In the lab, CdTe (F-43m) shows a shear modulus of 14.2 GPa. In the lab, CdTe (cubic, F-43m) shows a Young's modulus of 36.52 GPa. With Stillinger-Weber (force field), we obtain for wurtzite CdTe [P63mc] a Hill-averaged shear modulus GH of 19.94 GPa, a polycrystalline Young's modulus (Hill) of 51.76 GPa, a single-crystal elastic constant C11 of 70.58 GPa, a single-crystal elastic constant C12 of 30.35 GPa, a single-crystal elastic constant C13 of 26.96 GPa and a single-crystal elastic constant C33 of 73.96 GPa.